Calculated properties

zirconium molybdate (space group C2/c, monoclinic), -0.8% uniaxial strain parallel to [010] / B1WC / calculated bandgap: 4.28 eV
AlBP2 (space group Pmc21, orthorhombic) / HSE / calculated bandgap: 1.15 eV
Hf2ZrSSe5 (space group Cm, monoclinic) / evGW0@PBEsol / calculated bandgap: 1.38 eV
KBC (space group P-6m2, hexagonal) / MN12-SX / calculated bandgap: 0.61 eV
Pb4SnS4Se (space group R-3m, rhombohedral), under biaxial strain of -1% in the (0001) plane / HSE / calculated bandgap: 0.42 eV
YHBr2 (space group P63/mmc) / evGW0@PBEsol / calculated bandgap: 5.52 eV
PdP2O6 (space group Pmna) / r2SCANh / calculated bandgap: 3.37 eV
ordered PbS0.75Se0.25 (space group I4/mmm, tetragonal) / r2SCAN50+SOC / calculated bandgap: 1.74 eV
indium monoxide (space group I4/mmm, tetragonal), under biaxial strain of +2% in the (001) plane / HSE / calculated bandgap: 1.30 eV
Y2Rh2In (space group Immm, orthorhombic) / HSE / calculated bandgap: 0.00 eV
Lu3AlC (space group Pm-3m), on the lattice of Y3AlC / GGA-PBEsol / calculated bandgap: 0.00 eV
CsK2Cl3 (space group P-3m1, trigonal) / HISS+SOC / calculated bandgap: 6.88 eV
ordered Sn0.25Ge0.5Si0.25S2 (space group P-4, tetragonal), in the unit cell of SnGe2SiSe8 / AM05 / calculated bandgap: 2.21 eV
KCoSe2 (space group R-3m) / GGA-PBEsol / calculated bandgap: 0.49 eV
YScO4 (space group Cm, monoclinic), under an applied pressure of 6 GPa / HSE / calculated bandgap: 5.46 eV
Ba2SrCaSe4 (space group P2/m) / DD-r2SCANH / calculated bandgap: 3.49 eV